Computed values

| compound | case | theory | remark | barrier to hop into a neighbouring Mo vacancy [eV] |
|---|---|---|---|---|
| Au_Mo substitutional defect in amorphous Mo2C | arithmetic mean over sites | r²SCAN | not checked against measurements; a learned potential made the glass; some hops end in hardly any well; sites were chosen for an easy hop of the host's atom | 0.26 |